Computed values

We ran PBEsol (partly with r2SCAN force constants) + T-matrix and Boltzmann transport on Fe substituting for Zr (Fe<sub>Zr</sub>) in baddeleyite (ZrO<sub>2</sub>) (charge state -1, 5 unpaired electrons, free-carrier scattering neglected, defect concentration 1 × 10²⁰ cm⁻³, T = 300 K, RTA) (remark: the same calculation in r2SCAN missed its lab check on dopants that give free carriers; the defect's scattering is probably a little low; leaves out scattering by the defect's spin or reorientation; the host's anharmonic force constants fit less well than usual) and found that its phonon frequency (below which 50% of the heat is carried) is 2.7 THz and its phonon mean free path (below which 50% of the heat is carried) is 20 nm.
We ran HSE06-D3(BJ)//r2SCAN+rVV10 on the etch step (*Si)2(*SiH)SiF + F(g) → (*Si)(*SiH)SiF2 + *Si• (F• breaking the Si-Si back bond) on mono-H-terminated Si(100)-(2×1) (one H bonded to each dimer atom) (1.18 nm² surface cell) (remark: not checked against measurements) and found that its reaction energy (from the separated reactants to the product) is -3.52 eV.